Computed values

Ca2 Ir1 Ni1 (R3m, #160) (same cell size and shape as Sr₂IrNi) was studied in rVV10, where its D(E) averaged from about 0.2 eV below to about 0.2 eV above E_F equals 1.058 states/eV per atom and its avg. Fermi velocity v_F equals 2.182 10⁵ m/s.